First-principles data

formula & space group & case & theory & median optical excitation energy [eV] \\
\hline
Ni2In-type SrF₂ & - & under 3 GPa pressure & r2SCAN & 14.54 \\
Cs₂GeClBr₃ & Immm, #71 & - & r2SCAN & 5.812 \\
Bi₂SrO₆ & P3̄1m, #162 & under uniaxial strain of +2% in the [112̄0] direction & mBJ & 7.843 \\
Ge3Cl2Br4 & P-3m1 & - & r2SCAN+rVV10 & 5.439 \\